Task: estimate the GGA-PBEsol result for hexagonal Au3 Sr1 Zn2 (P6/mmm).
Answer: C33 149.4 GPa, C44 37.17 GPa, Drude plasma energy ħω_p averaged over directions 6.790 eV, ħω_p,ab 5.611 eV, free-carrier plasma energy in the c direction 8.681 eV and ρ0λ averaged over transport directions 10.89 10⁻¹⁶ Ω m²

Q: What does r²SCAN give for orthorhombic Ca1 Hf2 O6 Pb1 (Imm2) (+1% biaxial strain in the (100) plane)?
A: The first-shell Pb bond distance (max.) is 2.614 Å and the relative change in the (100) interplanar spacing is -0.725 %.

Task: estimate the r²SCAN result for CrCo2 (Fmmm).
Answer: enthalpy of formation 0.37 eV/atom

Task: estimate the DD-RSH-CAM result for orthorhombic Al1 As3 Ga2 (C2221).
Answer: computed bandgap 1.88 eV